LAK on r²SCAN geometries predicts that an In atom (bonded to 5 O; 2.54 Å from the defect) at interstitial H (charge +1; as a hydroxyl; nearest metals In at 2.5 Å, In at 2.6 Å, Zn at 2.7 Å, In at 2.8 Å and Zn at 2.9 Å) in amorphous In-Zn oxide (In:Zn = 2:1) (remark: such values missed their lab check, which had only other elements; a learned potential made the glass) has an indium-115 quadrupolar coupling C_Q of -49 MHz. DFT (r2SCAN) gives an In atom (neighbours O at 2.10, 2.16, 2.16, 2.21, 2.22 and 2.35 Å; nearest metal In at 2.95 Å; 2.31 Å from the defect) at an O vacancy (charge +2; the missing O was bonded to 4 In; nearest metals In at 2.3 Å, In at 2.7 Å, In at 2.7 Å, In at 2.9 Å and In at 3.5 Å) in indium zinc oxide (amorphous, 5 In per 1 Zn) (remark: such values missed their lab check, which had only other elements; a learned potential made the glass; includes a lasting rearrangement of the glass) an indium-115 quadrupolar coupling C_Q of 210 MHz and a η$_{Q}$ of 0.69. HSE06 on r²SCAN geometries predicts that an In atom (bonded to 6 O; 3.87 Å from the defect) at an O vacancy (charge +2; the missing O was bonded to 2 In and 2 Zn; nearest metals Zn at 2.2 Å, In at 2.5 Å, Zn at 2.6 Å, In at 2.7 Å and Zn at 3.6 Å) in In-Ga-Zn oxide (amorphous, 3:1:1 metal atomic ratio) (remark: such values missed their lab check, which had only other elements; a learned potential made the glass) has an indium-115 quadrupolar coupling C_Q of 146 MHz.